Simulation summary

NbAg3S4 in P-43m was studied in r2SCAN and r2SCAN+rVV10, where its highest longitudinal-optic (LO) polar mode frequency equals 397 cm-1.